Computed values

| formula | space group | system | method | remark | result |
|---|---|---|---|---|---|
| Ge3SiO8 | Immm | - | GGA-PBEsol | - | conduction-band effective mass 0.28 m_e |
| ZrNBr | - | sheet, +1% biaxial strain in its plane | SevenNet-l3i5+D3(BJ) (machine-learned potential) | without LO-TO splitting | top zone-centre optical mode 600 1/cm |